Computed values

crystal	symmetry	theory	states at the Fermi level [per eV per atom]
trigonal HgSeSn	P3m1	r2SCAN+rVV10	0.13
tetragonal GaPt6W	P4/mmm	DFT (r2SCAN)	0.58
cubic Ca6InO8	Fm-3m	DFT (r2SCAN)	0.31
tetragonal CaCrNiP2	I-4m2	DFT (r2SCAN)	0.25
tetragonal PtZnZr2	P4/mmm	DFT (r2SCAN)	0.73
tetragonal MnPd15Sn4	P4/mmm	DFT (r2SCAN)	0.43
Ba4Pd3	R-3m	DFT (r2SCAN)	0.41
tetragonal AsBa5Sn2	I4/mcm	DFT (r2SCAN)	0.039
PdCu2Au3In3	P-62m	DFT (r2SCAN)	0.36
NiPd4Al5	P4/mmm	DFT (r2SCAN)	0.31
tetragonal Cu12Ge3Zn	P4/mmm	DFT (r2SCAN)	0.30
rhombohedral O6RhSr3Zn	R-3c	DFT (r2SCAN)	0.42
La2Pt4ZnSb3	P-4m2	DFT (r2SCAN)	0.43
MgCo	Fd-3m	DFT (r2SCAN)	0.75
CaPt3B	P-6m2	DFT (r2SCAN)	0.14
tetragonal FePdSi2Y	I-4m2	DFT (r2SCAN)	0.63